Simulation summary

AlBP₂ (No. 8) by DFT-LDA -> mixing energy relative to BP and AlP in the P63mc structure 259.4 meV per atom